Computed values

formula  space group  system  functional  ¹¹⁹Sn IS range over all sites [mm/s]  quadrupolar splitting (QS) of tin-119 [mm/s]
Hf3Sn5S12  R-3m  element: Sn  r²SCAN+rVV10  2.18  1.68